The band of the symmetric C-H stretch of CH3 bonded to Si (2 modes per cell) at the reacting site after the step SiMe2(NMe2)2 → SiMe2(NMe2)* + NMe2* on bare (0001) surface of α-Al2O3 (in-plane cell area of 1.4 nm²) was studied in GGA-PBEsol (remark: other bonds also changed, which the equation doesn't show; the product may have lower forms), where its mean length of the stretching bonds equals 1.105 Å.
The band of the Ta-O stretch of OH bonded to Ta (the lower in wavenumber of 2 such; one mode per cell) at the reacting site before the step Ta-O-H* + HfCl4 → Ta-O-HfCl3* + HCl (earlier: TaCl5 binds at O-H and loses Cl as HCl, then H2O replaces the grafted group's Cl with OH, releasing HCl (four times)) on alpha-cristobalite SiO2 (101) surface carrying 4.9 × 10¹⁴ single silanols/cm² (in-plane cell area of 1.6 nm²) was studied in rev-vdW-DF2, where its mean length of the stretching bonds equals 1.998 Å.
The band of the antisymmetric Al-N stretch of NH bonded to three Al (one mode per cell) at the reacting site before the step N-H* + MoO2Cl2 → N-MoO2Cl* + HCl on NH2/H-terminated AlN(10-10) (one NH2 on each surface Al, one H on each surface N) (in-plane cell area of 0.9 nm²) was studied in rev-vdW-DF2, where its mean length of the stretching bonds equals 1.902 Å.
Within rev-vdW-DF2, the band of the Ir-Si stretch of Si bonded to Ir and three Si (mixed with the motion of the slab's own bonds; one mode per cell) at the reacting site after the step Si-H* + Ir(acac)3 → Si-Ir(acac)2* + Hacac on H-terminated Si(100)-(2×1) (one H per dimer atom) (in-plane cell area of 1.2 nm²) (remark: the product may have lower forms) is found to have a mean length of the stretching bonds of 2.326 Å.
Within r²SCAN+rVV10, the band of the antisymmetric W-F stretch of F bonded to W (one mode per cell) at the reacting site after the step WF6 → WF5* + F* on Ru(0001) covered by a quarter monolayer of hcp-hollow O in a (2×2) structure (in-plane cell area of 1.0 nm²) (remark: the product may have lower forms) is found to have a mean length of the stretching bonds of 1.833 Å and a Cartesian force constant between the bond's two atoms (along the bond) of 30.1 eV/Å².
The band of the O-H stretch of OH bonded to Hf (one mode per cell) at the reacting site before the step O-H* + SiH3(NSi2H6) → O-SiH3* + disilazane on hydroxylated monoclinic HfO2(-111), with 2.3 terminal OH and 2.3 bridging OH per nm² (1.3 nm² cell) was studied in GGA-PBEsol, where its mean length of the stretching bonds equals 0.972 Å.
Within GGA-PBEsol, the band of the symmetric Mo-O stretch of O bonded to Ga and Mo (mixed with the Ga-O stretch of O bonded to Ga and Mo; one mode per cell) at the reacting site after the step O-H* + O-MoO2Cl* → (O)2MoO2* + HCl (earlier: MoO2Cl2 binds at O-H and loses Cl as HCl) on amorphous InGaZnO4 with 6.9 OH/nm² (in-plane cell area of 1.2 nm²) (remark: one small patch, and a learned potential made the glass; the product may have lower forms) is found to have a mean length of the stretching bonds of 1.843 Å.
The band of the Mo-O stretch of O bonded to Mo (one mode per cell) at the reacting site after the step MoO2Cl2 → MoOCl2* + O* on pristine Pt(111) (in-plane cell area of 1.1 nm²) was studied in rev-vdW-DF2 (remark: the product may have lower forms), where its mean length of the stretching bonds equals 1.679 Å.
Within r²SCAN+rVV10, the band of the C-H stretch of CH3 bonded to N (the higher in wavenumber of 2 such; one mode per cell) at the reacting site after the step N-H* + Hf(NMe2)4 → N-Hf(NMe2)3* + HNMe2 on β-Si3N4(10-10) with 4.5 NH2 and 4.5 NH per nm² (1.3 nm² cell) (remark: the product may have lower forms) is found to have a mean length of the stretching bonds of 1.094 Å and a Cartesian force constant between the bond's two atoms (along the bond) of 29.2 eV/Å².
Within r²SCAN+rVV10, the band of the C-H stretch of CH bonded to two C and Ir (the lower in wavenumber of 2 such; one mode per cell) at the reacting site after the step RuCp2 → Ru(C5H5)* + C5H5* on bare Ir(111) (1.0 nm² cell) (remark: the product may have lower forms) is found to have a mean length of the stretching bonds of 1.090 Å and a Cartesian force constant between the bond's two atoms (along the bond) of 31.1 eV/Å².
Within GGA-PBEsol, the band of the Si-O stretch of O bonded to three La and Si (mixed with the rock of CH3 bonded to Si; skeletal bend at La bonded to six O; the lower in wavenumber of 2 such; one mode per cell) at the reacting site after the step SiMe3(NMe2) → SiMe3* + NMe2* on bare hexagonal-structure La2O3(0001) slab (in-plane cell area of 1.2 nm²) (remark: the product may have lower forms) is found to have a mean length of the stretching bonds of 1.664 Å.
Within rev-vdW-DF2, the band of the symmetric Rh-Si stretch of SiH bonded to three Rh (one mode per cell) at the reacting site before the step SiH3* → SiH2* + H* (earlier: SiH4 dissociates at its bond to H) on bare Rh(111) (1.0 nm² cell) (remark: two H had left the Si atom beforehand, which the equation doesn't show) is found to have a mean length of the stretching bonds of 2.297 Å.